Compound & Space group & Case & Theory & Remark & Result \\
\hline
α-NbPd$_3$ & - & Sc substitutional on Pd (Sc$_{\mathrm{Pd}}$) (site 1 of 2), 1 out of 27 & GGA-PBEsol & - & near-Fermi-level density of states (DOS, window half-width ≈ 0.4 eV) 0.551 states/eV per atom \\
ordered Hf$_{0.5}$Zr$_{0.5}$Cu$_3$ & Pmm2 & Fe substitutional on Cu (Fe$_{\mathrm{Cu}}$) (site 3 of 4), 1 out of 24 & optB88-vdW & - & near-Fermi-level density of states (DOS, window half-width ≈ 0.4 eV) 0.528 states/eV per atom \\
Y3PtZn2 & P-3m1 & neutral H interstitial, 36-atom cell & r2SCAN+SOC & - & near-Fermi-level density of states (DOS, window half-width ≈ 0.4 eV) 0.531 states/eV per atom \\
Ca$_3$Cu$_2$Mn$_2$As$_4$ & P-3m1 & - & GGA-PBEsol & - & near-Fermi-level density of states (DOS, window half-width ≈ 0.4 eV) 0.321 states/eV per atom; maximum spin magnetic moment on a single atom 3.408 μB \\
La$_5$Ag$_2$Zn & I4/mcm & neutral Ag vacancy defect (Vac$_{\mathrm{Ag}}$), 32-atom supercell & LDA & - & near-Fermi-level density of states (DOS, window half-width ≈ 0.4 eV) 1.217 states/eV per atom \\
CrTiHfN3 & Cm & Mn substituting for Ti (site 1 of 2), 1 in 6 & r²SCAN & - & near-Fermi-level density of states (DOS, window half-width ≈ 0.4 eV) 0.326 states/eV per atom; spin polarization near the Fermi level -5.77 %; net spin magnetisation per cell 18.42 μB; maximum spin magnetic moment on a single atom 3.875 μB \\
A15 Nb3Pt & Pm-3n & - & HSE12s & - & near-Fermi-level density of states (DOS, window half-width ≈ 0.4 eV) 0.862 states/eV per atom \\
W$_2$CrPdN & P4/mmm & - & OFR2 & - & near-Fermi-level density of states (DOS, window half-width ≈ 0.4 eV) 0.884 states/eV per atom \\
CaFe$_3$O$_4$ & Pm-3m & - & AM05 & - & near-Fermi-level density of states (DOS, window half-width ≈ 0.4 eV) 0.735 states/eV per atom; spin polarization near the Fermi level -97.41 %; maximum spin magnetic moment on a single atom 3.454 μB \\
PdCu3Ag5 & Imm2 & - & N12 & - & near-Fermi-level density of states (DOS, window half-width ≈ 0.4 eV) 0.261 states/eV per atom; mixing enthalpy with respect to I4/mmm PdCu$_8$ and I4/mmm PdAg$_8$ 63.06 meV/atom \\
Y$_3$Pd$_2$Al$_7$ & R-3m & Si substitutional on Al (Si$_{\mathrm{Al}}$) (6-fold site), 3.57% Si-doped & GGA-PBEsol & - & near-Fermi-level density of states (DOS, window half-width ≈ 0.4 eV) 0.485 states/eV per atom \\
Magnéli phase Ti6O11 & P-1 & P substituting for O (site 1 of 11), 1 in 22 & HSE & - & near-Fermi-level density of states (DOS, window half-width ≈ 0.4 eV) 0.123 states/eV per atom; spin polarization near the Fermi level 42.65 %; net spin magnetisation per cell 3 μB; maximum spin magnetic moment on a single atom 0.572 μB \\
TiPt$_4$Se$_8$Te$_2$ & P3m1 & neutral Se-on-Pt antisite defect (Se$_{\mathrm{Pt}}$) (site 3 of 4), 45-atom supercell & r²SCAN & - & near-Fermi-level density of states (DOS, window half-width ≈ 0.4 eV) 0.317 states/eV per atom; spin polarization near the Fermi level 6.69 %; net spin magnetisation per cell 0.241 μB; maximum spin magnetic moment on a single atom 0.091 μB \\
Y$_2$CoPdC & P4/mmm & Cd substitutional on Pd (Cd$_{\mathrm{Pd}}$), 1 out of 6 & HSE & - & near-Fermi-level density of states (DOS, window half-width ≈ 0.4 eV) 0.352 states/eV per atom \\
NiAu$_5$Cu$_6$ & Cmmm & neutral Au vacancy defect (Vac$_{\mathrm{Au}}$) (site 3 of 3), 36-atom supercell & HSE & - & near-Fermi-level density of states (DOS, window half-width ≈ 0.4 eV) 0.231 states/eV per atom \\
CrFe$_5$Pd$_2$ & I4/mmm & - & GGA-PBEsol & doubtful & near-Fermi-level density of states (DOS, window half-width ≈ 0.4 eV) 1.034 states/eV per atom; spin polarization near the Fermi level -18.29 %; maximum spin magnetic moment on a single atom 2.157 μB \\
Mg$_5$Hf$_3$ & P4/mmm & In substitutional on Mg (In$_{\mathrm{Mg}}$) (site 3 of 3), 1 out of 20 & r²SCAN & - & near-Fermi-level density of states (DOS, window half-width ≈ 0.4 eV) 0.626 states/eV per atom \\
WTlOBr4 & P-1 & - & rVV10 & - & near-Fermi-level density of states (DOS, window half-width ≈ 0.4 eV) 0.591 states/eV per atom \\
Ta$_2$Pt$_3$S$_2$Se$_8$ & P-1 & Sb substitutional on Ta (Sb$_{\mathrm{Ta}}$), 1 out of 4 & r2SCAN+rVV10 & - & near-Fermi-level density of states (DOS, window half-width ≈ 0.4 eV) 0.196 states/eV per atom \\
MgPd$_2$ & Pnma & - & TM & - & near-Fermi-level density of states (DOS, window half-width ≈ 0.4 eV) 0.376 states/eV per atom \\
WSi$_4$C$_5$ & R3m & vanadium substitutional on W, 1 out of 4 & GFN1-xTB (tight binding) & - & near-Fermi-level density of states (DOS, window half-width ≈ 0.4 eV) 0.295 states/eV per atom \\
Bi3Te4 & - & I substituting for Te (6-fold site) in a sheet, 6.25% I & GGA-PBEsol & - & near-Fermi-level density of states (DOS, window half-width ≈ 0.4 eV) 0.457 states/eV per atom \\
Rh2Cu5 & C2/c & - & mBEEF & - & near-Fermi-level density of states (DOS, window half-width ≈ 0.4 eV) 0.897 states/eV per atom \\
TiTaGe & P31m & - & optB88-vdW & - & near-Fermi-level density of states (DOS, window half-width ≈ 0.4 eV) 0.800 states/eV per atom \\
Co4V2SiGe3 & Amm2 & - & r²SCAN & - & near-Fermi-level density of states (DOS, window half-width ≈ 0.4 eV) 0.845 states/eV per atom; spin polarization near the Fermi level 1.65 %; maximum spin magnetic moment on a single atom 2.260 μB; mixing enthalpy with respect to I4/mmm Co$_2$VSi$_2$ and I4/mmm Co$_2$VGe$_2$ -1.340 meV/atom \\
Mn$_2$GeS$_4$ & I4$_1$/amd & Br substitutional on S (Br$_{\mathrm{S}}$), 1 out of 16 & r²SCAN & - & near-Fermi-level density of states (DOS, window half-width ≈ 0.4 eV) 0.303 states/eV per atom; spin polarization near the Fermi level 64.39 %; net spin magnetisation per cell 33.11 μB; maximum spin magnetic moment on a single atom 4.067 μB \\
LaPd$_6$Si$_4$ & P-6m2 & Al substitutional on Si (Al$_{\mathrm{Si}}$) (9-fold site), 1 out of 12 & optB86b-vdW & - & near-Fermi-level density of states (DOS, window half-width ≈ 0.4 eV) 0.437 states/eV per atom \\
rocksalt ScSe & Fm-3m & - & WC & - & near-Fermi-level density of states (DOS, window half-width ≈ 0.4 eV) 0.660 states/eV per atom \\
Ge$_2$Si$_5$C$_5$ & P3m1 & neutral Ge vacancy defect (Vac$_{\mathrm{Ge}}$) (3-fold site), 48-atom supercell & GGA-PBEsol & - & near-Fermi-level density of states (DOS, window half-width ≈ 0.4 eV) 0.208 states/eV per atom \\
Nb$_4$AuSiC$_2$ & P-6m2 & - & MS2 & - & near-Fermi-level density of states (DOS, window half-width ≈ 0.4 eV) 0.474 states/eV per atom \\
BaLaSb & I4/mmm & neutral interstitial H (H$_{\mathrm{i}}$), 30-atom supercell & GGA-PBEsol & - & near-Fermi-level density of states (DOS, window half-width ≈ 0.4 eV) 1.064 states/eV per atom \\
Sc$_2$S & P6$_3$mc & - & GGA-PBEsol & - & near-Fermi-level density of states (DOS, window half-width ≈ 0.4 eV) 0.937 states/eV per atom \\